rev-vdW-DF2 gives the reaction Ru(tmm)(CO)3* → Ru(tmm)(CO)2* + CO* on Ru(10-15) precovered with 8.9 O per nm² (1.69 nm² cell, tmm: trimethylenemethane) (remark: the layer has a lower arrangement that the search missed; the barrier may be far too high, as the path may not begin at the reactant's lowest pose; the layer rearranges into a higher form than its reference, and a lower one may exist; the search may have missed a lower arrangement of the layer) a Ru-C distance in the transition state (breaking bond) of 2.54 Å, a magnitude of the transition state's imaginary frequency (rigid slab) of 113 cm-1, a net Bader charge on the adsorbate in the transition state of -0.47 e and a zero-point correction to the forward barrier of -0.01 eV.